Calculated properties

crystal & system & method & remark & result \\
\hline
Cl(ads) on the (Ni,Si)-terminated (111) face of NiSi & axes b < a < c, 1.3 Cl atoms/nm², most stable site & RPBE on rescaled rev-vdW-DF2 geometries & the same calculation in rev-vdW-DF2 missed its lab check on pure metals & adsorption energy (Cl taken from gaseous HCl minus ½ H2, negative if exothermic) -1.25 eV \\
clean surface of InGaZnO4 in the amorphous phase & surface O atom (bonded to Ga and 3 In; 2.9 Å below the adsorbate-free surface's top heavy atom) beside reacted HF (split into F (on In and Zn) and H (on O)), θ = 0.86 nm⁻² & HSE06 ΔSCF on r²SCAN+rVV10 geometries & its lab check passed, but had no case like this; one small patch, and a learned potential made the glass; other products may be lower & O 1s binding energy (referenced to the vacuum level of the adsorbate-free surface, calibrated to one measured line) 536.49 eV; binding energy offset of the oxygen 1s photoemission peak from the substrate's own peak 0.44 eV \\